Calculated properties

Within DFT-HSE06, substitutional Ga on the Si site near the interface of SiO$_2$ on the polar faces of GaN (amorphous SiO$_2$ on GaN(000$\bar{1}$) (N face), interface no. 2, 2.0 Å from the interface into the SiO$_2$, nearest neighbours 1 N + 3 O) (remark: one site in one model) is found to have a net spin moment (charge state +1) of 0.00 μB, a length of the Ga atom's shortest bond, to O (charge state +1) of 1.781 Å and an intrinsic atomic orbital (IAO) charge of the Ga atom (charge state +1) of 1.13 e.
Within r2SCAN+rVV10, a freestanding anatase (I41/amd) TiO$_2$ (101) slab with 6 cation layers (2×1 in-plane supercell, bare slab, 2 La replacing Ti plus 1 O vacancy in a 39 Å² cell, dopants in the topmost cation layer) (remark: not checked against measurements) is found to have a mean effective coordination number of La of 5.65, a mean bond length of La of 2.454 Å, a mean Bader charge of La of 2.18 e, a shortest distance from La to La of 3.80 Å, a shortest distance from La to O vacancy of 0.39 Å and a mean change in the bond vectors far from the dopants of 0.02 Å.
Within PBEsol ΔSCF on r2SCAN+rVV10 geometries, a Cl atom (in Cl5Si2; bonded to Si; accepting an H bond from S; one of 5 alike) of the adsorbed product of the step S-H* + Si2Cl6 → S-Si(SiCl3)Cl2* + HCl (SiCl3 = trichlorosilyl) on zinc-blende ZnS(110) with mixed molecular and dissociated H$_2$S, one per top Zn, one third as SH and H (adsorbed at an areal density of 0.82/nm²) (remark: its lab check passed, but had no case like this; the surface is metastable, as it has a lower form; the product may have lower forms) is found to have a core-level Cl 2p3/2 binding energy (from the vacuum level of the adsorbate-free surface, calibrated to one measured line) of 204.72 eV.
Within RPBE, B diffusion along the Σ17 (530)[001] symmetric tilt grain boundary in bcc W (remark: the same calculation in r2SCAN missed its lab check) is found to have a migration barrier of the interstitial B (along [001]) of 2.55 eV and a migration barrier of the interstitial B (along [3-50]) of 2.80 eV.
Within DFT-r2SCAN, a free-standing 0.84 nm diameter [0001] nanowire of Ni2Al3 [P-3m1] (20 atoms per repeat, as Al12Ni8) is found to have a density of states at the Fermi level of 0.740 states/(eV atom).
Within PBEsol ΔSCF on r2SCAN+rVV10 geometries, an O atom (in C4H9O; bonded to C, and to 2 Mo of the surface) of reacted Hf(OtBu)4 (split into C12H27HfO3 (on O) and C4H9O (on Mo)) on Mo(110)-(2×1) with 0.5 ML of O in threefold hollow sites (adsorbed at an areal density of 0.55/nm²) (remark: not checked against measurements; other products may be lower) is found to have a core-level O 1s binding-energy shift (relative to O bonded to C and Hf in gaseous Hf(OtBu)4, after adding the adsorbate-free surface's work function) of -0.20 eV.
Within r2SCAN+rVV10, the removal of one surface atom as Au(g) on Au(111) surface carrying 1.1 adsorbed fluorine atoms per nm², with no termination before adsorption (A = 0.87 nm² per surface cell) (remark: not checked against measurements; an upper bound) is found to have a removal energy (at the easiest site found, with any ligands taken from the surface) of 4.37 eV.
the surface step SiH$_4$* + F* → SiH$_3$* + HF* on the Si/Ti-terminated (131) surface of C54 TiSi$_2$, indexed with a < b < c was studied in optB88-vdW//rev-vdW-DF2 (remark: the same calculation in rev-vdW-DF2 missed its lab check; a lower path, on which other bonds change too, may exist), where its activation barrier from the separately adsorbed reactants equals 2.00 eV.
An In atom (bonded to 4 O; to 5 O without the defect; 2.72 Å from the defect) at an O vacancy (charge +2; the missing O was bonded to 4 In; nearest metals In at 2.2 Å, In at 2.5 Å, In at 2.6 Å, In at 2.7 Å and In at 3.1 Å) in In-Ga-Zn oxide (amorphous, 3:1:1 metal atomic ratio) was studied in HSE06 on r2SCAN geometries (remark: such values missed their lab check, which had only other elements; a learned potential made the glass), where its quadrupole coupling C_Q of ¹¹⁵In equals -210 MHz.
Within DD-r2SCAN, the Mg–Ge complex ($\mathrm{Mg_{Zr}}$–$\mathrm{Ge_{Zr}}$) in monoclinic zirconium oxide (ground-state configuration in each charge state) (remark: the pair may not be bound; its two charges lie on unlike sites or axes; not checked against measurements) is found to have a transition level above valence band (-2/-4) of 4.60 eV, a pressure coefficient of the transition level's height above the valence band (-2/-4) of 51 meV/GPa and a pressure coefficient of the transition level's depth below the conduction band (-2/-4) of -49 meV/GPa.
The F–Li complex ($\mathrm{F_{i}}$–$\mathrm{Li_{Zn}}$) in IGZO (InGaZnO$_4$) [P2/m, monoclinic] (Ga and Zn ordered in rows, charge -1, spin 1/2, about C1 symmetry, nucleus: Li with 1 F at 1.80 Å and 3 O at 1.96 to 2.00 Å, part of the defect, 2.68 Å from the atom with the most spin) was studied in r2SCAN on HSE06 geometries, where its isotropic ⁷Li hyperfine coupling a equals -0.70 MHz, its axial ⁷Li hyperfine coupling b (A∥ = a + 2b) equals 1.11 MHz, its quadrupole coupling eQVzz/h of ⁷Li equals -0.21 MHz and its net spin on the atom (in its Voronoi cell) equals -0.001 electrons.
the reactant complex of the gas-phase abstraction Ir(Me-amd)(CO)2 + O → Ir(CH3NC(CH3)NCH2)(CO)2 + OH (triplet; Me-amd: N,N'-dimethylacetamidinate) was studied in ωB97X-D3(BJ), where its entropy at 298 K and 1 bar relative to the separated reactants equals -130.1 J/(mol K), its Ir-O distance (additional bond between the two reactants) equals 2.05 Å, its Ir-O Mayer bond order (additional bond between the two reactants) equals 0.78, its total Hirshfeld charge on the first reactant's atoms equals 0.30 e and its net spin population on the first reactant's atoms equals 0.84.
The recoil ejection of Si from the surface of SiO$_2$(101) (α-cristobalite) with a surface F density of 4.9 nm⁻² (one trajectory with 32.23 eV imparted along the outward normal to Si lying 2.44 Å below the uppermost atom and held to the surface by 4 Si-O bonds, 1.63 nm² surface cell at 0 K) was studied in r2SCAN molecular dynamics, where its kinetic energy of the Si along the normal (at 3.71 fs) equals 27.66 eV, its kinetic energy of the Si along the normal (at 7.8 fs) equals 22.21 eV, its kinetic energy of the Si along the normal (at 11.4 fs) equals 20.15 eV, its kinetic energy of the Si along the normal (at 16.03 fs) equals 16.06 eV, its kinetic energy of the Si along the normal (at 21.25 fs) equals 12.62 eV and its kinetic energy of the Si along the normal (at 27.21 fs) equals 9.28 eV.
thermal ALD of NiSi on Ni/Si-terminated NiSi(010) (axes b < a < c) from NiCp2, then SiH4 (doses: 10 Pa for 2 s then 100 Pa for 10 s, with 5 s purges) was studied in a mean-field microkinetic model on r2SCAN+rVV10//rev-vdW-DF2 (worse than guessing on published processes) (remark: this model missed its lab check; growth from the precursor alone may be false; the model has no sink for the precursor's carbon, so any that stays limits growth; no growth of NiSi; that may be false, as this functional puts deposition too far uphill), where its net Ni growth per cycle (100 °C) equals 0.00 atoms/nm² and its net Si growth per cycle (100 °C) equals 0.0065 atoms/nm².
A Zn atom (bonded to 4 O; 3.04 Å from the defect) at an O vacancy (charge +2; the missing O was bonded to 1 In and 3 Zn; nearest metals Zn at 2.2 Å, Zn at 2.2 Å, Zn at 2.3 Å, In at 2.4 Å and Zn at 3.0 Å) in In-Ga-Zn oxide (amorphous, 1:3:6 metal atomic ratio) was studied in LAK on r2SCAN geometries (remark: such values missed their lab check; a learned potential made the glass; includes a lasting rearrangement of the glass; the sign means little, as η is near 1), where its quadrupole coupling C_Q of ⁶⁷Zn equals 20.2 MHz.
Within ωB97X-D3(BJ), an intermediate of the gas-phase ligand exchange Ni(acac)2 + AlH(CH3)2 → NiH(acac) + Al(acac)(CH3)2 (triplet, with both the old and the new bonds; acac: acetylacetonate) is found to have a Ni-Al distance (additional bond between the two reactants) of 2.69 Å, a Ni-Al Mayer bond order (additional bond between the two reactants) of 0.23, a total Hirshfeld charge on the first reactant's atoms of 0.12 e and a net spin population on the first reactant's atoms of 1.92.
Within DD-PBE0 on HSE06 geometries, the H–F complex ($\mathrm{H_{i}}$–$\mathrm{F_{O}}$) in θ-aluminium oxide [C2/m, monoclinic] (charge -1, spin 1/2, on the O site with 3 Al at a mean 1.83 Å, about C1 symmetry, nucleus: Al with 3 O at 1.76 to 1.80 Å and 1 F at 1.93 Å, with the most spin) (remark: this charge is never the stable one) is found to have a quadrupole coupling eQVzz/h of ²⁷Al of 12.1 MHz and a net spin on the atom (in its Voronoi cell) of 0.339 electrons.
The band of the antisymmetric Hf-O stretch of O bonded to three Hf and Mo (mixed with the antisymmetric Mo-F stretch of F bonded to Hf and Mo; the lower in wavenumber of 2 such; one mode per cell) at the reacting site after the step O-H* + MoF6 → O-MoF5* + HF on hydroxylated m-HfO$_2$($\bar{1}$11) with 2.3 terminal and 2.3 bridging OH groups per nm² (A$_{cell}$ = 1.3 nm²) was studied in r2SCAN+rVV10 (remark: other bonds also changed, which the equation doesn't show; the product may have lower forms; less sure, as it couples to atoms that were held), where its share of the named motion in the band equals 46 %.
InGaZnO$_4$ (R3m) containing 1.4×10²¹ cm⁻³ of La_Zn defects (11.1% of Zn sites) (crystalline, Ga and Zn in distinct layers, ordered neutral dopants, lattice constants fixed at pristine r2SCAN values, SOC neglected) was studied in LAK on r2SCAN geometries (remark: not checked against measurements), where its Fermi level above the conduction band edge (undoped host with as many electrons in rigid bands) equals 1.309 eV and its density of states at the Fermi level (undoped host with as many electrons in rigid bands) equals 2.1e+21 per eV per cm³.
the gas-phase dissociative ionization e⁻ + SbCl2(NHtBu) → SbCl2⁺ + NHtBu + 2 e⁻ was studied in PBE0-D3(BJ)//ωB97X-D3(BJ) (remark: not checked against measurements), where its thermochemical threshold energy at 0 K equals 10.95 eV.
Within DFT-r2SCAN, Ag at the coincidence interface of Ru(0001) with Ti(0001) (substituting on the most compressed Ru site, one solute atom per 1.01 nm², matched at 16:13 surface cells, rotated by 13.9°, Ti strained by 2.2% and 2.2%) (remark: not checked against measurements; an idealized interface, with no sites tried inside the Ti; a lower structure may exist) is found to have a segregation energy from a substitutional site in bulk Ru (negative if bound) of -0.20 eV.
Within LAK on r2SCAN geometries, an O atom (bonded to 4 In; 3.36 Å from the defect) at interstitial H (charge -1; as a hydroxyl; nearest metals In at 2.5 Å, In at 2.6 Å, In at 2.7 Å, In at 2.9 Å and In at 3.0 Å) in a-In$_2$O$_3$ (remark: such values missed their lab check; a learned potential made the glass; it may ionize in a larger cell; metals trap two of the electrons, and in HSE06 such forms are almost never as stable as charge +1) is found to have a quadrupole coupling C_Q of ¹⁷O of 2.39 MHz.
Interstitial Mo in BN [F-43m] (neutral, 1e20 defects/cm³) was studied in HSE06 (partly with r2SCAN force constants) + T-matrix and Boltzmann transport (remark: the same calculation in r2SCAN missed its lab check; from a small supercell, whose images affect the defect strongly), where its mean phonon-defect scattering rate (3 THz) equals 9.7 ns⁻¹, its mean phonon-defect scattering rate (4 THz) equals 70 ns⁻¹, its mean phonon-defect scattering rate (6 THz) equals 640 ns⁻¹, its mean phonon-defect scattering rate (8 THz) equals 430 ns⁻¹, its mean phonon-defect scattering rate (12 THz) equals 350 ns⁻¹ and its mean phonon-defect scattering rate (16 THz) equals 280 ns⁻¹.
Within harmonic transition-state theory on RPBE//rev-vdW-DF2, the reaction ZrHBr3* + H* → ZrBr3* + H2* on Al-terminated D023-ZrAl3(110) (remark: only an estimate, as no saddle converged) is found to have a log10 of the forward rate constant in s⁻¹ (200 °C, per site at unit coverages) of -2.1, a log10 of the forward rate constant in s⁻¹ (300 °C, per site at unit coverages) of 0.6, a log10 of the forward rate constant in s⁻¹ (400 °C, per site at unit coverages) of 2.5 and a log10 of the backward rate constant in s⁻¹ (300 °C, per site at unit coverages) of 4.4.
Within r2SCAN+rVV10, polar orthorhombic (Pca21) Hf0.5Zr0.5O2 with La on 12.5% of the cation sites and Mo on 6.25% of the cation sites (stress-free, one quasi-random Hf13Zr13La4Mo2O64 cell, single domain, axis 1 the long one and 3 along the polarization as counted from fluorite) (remark: not checked against measurements) is found to have an elastic constant C44 of 71 GPa, an elastic constant C55 of 56 GPa and an elastic constant C66 of 94 GPa.
Within r2SCAN+rVV10//rev-vdW-DF2, the reaction of adsorbed Ta(CH$_3$O)$_5$(NH$_2$) with adsorbed H to form adsorbed Ta(CH$_3$O)$_4$(NH$_2$) and CH$_3$OH on the N-terminated (10$\bar{1}$1) surface of ε-TaN (remark: the same calculation in rev-vdW-DF2 missed its lab check) is found to have an activation barrier from the separately adsorbed reactants of 2.21 eV.
The band of the skeletal bend at N bonded to two C and two Ir (mixed with the rock of CH3 bonded to N; the highest in wavenumber of 3 such; one mode per cell) at the reacting site before the step SiMe3* → SiMe2* + Me* (earlier: SiMe3(NMe2) dissociates at its bond to NMe2) on Ir(111) with no preadsorbed species (A$_{cell}$ = 1.0 nm²) was studied in rev-vdW-DF2 (remark: such values missed their lab check in r2SCAN+rVV10), where its harmonic wavenumber equals 520 cm-1.
Within harmonic transition-state theory on r2SCAN+rVV10//rev-vdW-DF2, the reaction CH3CH2I* → CH2CH2I* + H* on Rh(111) precovered with 1.9 acac per nm² (1.57 nm² cell, acac: acetylacetonate) (remark: the same calculation in rev-vdW-DF2 missed its lab check on clean surfaces' barriers; an adsorbed state may be short-lived; the slab's lower magnetic state isn't used) is found to have a log10 of the backward rate constant in s⁻¹ (300 °C, per site at unit coverages) of 6.4.
Within r2SCAN+rVV10, the etch step (*Ge)2(*GeBr)GeBr + Cl(g) → (*Ge)2GeBrCl + *GeBr• (Cl• breaking the Ge-Ge dimer bond) on Ge(100)-(2×1):Br with one Br on each dimer atom (A = 1.28 nm² per surface cell) (remark: without the halogen atom's spin-orbit coupling) is found to have a zero-point correction to the transition-state energy (relative to the separated reactants) of 0.02 eV, a zero-point correction to the adsorption energy before reaction of 0.01 eV and a zero-point correction to the reaction energy (from the separated reactants to the product) of 0.03 eV.
Within LAK on r2SCAN geometries, an O atom (bonded to 1 In and 2 Ga; 3.15 Å from the defect) at an O vacancy holding one H (charge -1; as H on metal; the missing O was bonded to 2 Ga; nearest metals Ga at 1.9 Å, Ga at 2.3 Å, Zn at 2.6 Å, Ga at 2.9 Å and Zn at 3.0 Å) in In-Ga-Zn oxide (amorphous, 1:4:1 metal atomic ratio) (remark: such values missed their lab check; a learned potential made the glass; metals trap two of the electrons, and in HSE06 such forms are almost never as stable as charge +1) is found to have a quadrupole coupling C_Q of ¹⁷O of 4.84 MHz.
Within rev-vdW-DF2, gaseous OsC8H7O2, the monomer of Os2(C5H4Me)2(CO)4 (from the crystal with space group P21/c, 2 formula units per primitive cell, hypothetical packing copied from the Ru analogue) is found to have a dipole moment of 4.85 D and a lowest harmonic wavenumber of 24 cm-1.
the aqueous cleavage of the In-P bond of In(OH)2(H2O)-PH2 (a cluster model of InP) by OH⁻ (6 further explicit waters, etchant at 1 mol/L, hydrolysis) was studied in PBE0-D3(BJ)/SMD//B3LYP-D4 (remark: this method missed its lab check; the change with temperature is unreliable; the metal has fewer neighbors than in many solids, so may react far more easily than its film; the metal may hold too few waters; ωB97M-V's barriers on metals are below measured ones), where its log10 of the Eyring rate per bond in s⁻¹ (80 °C, 1 mol/L of etchant) equals -2.9.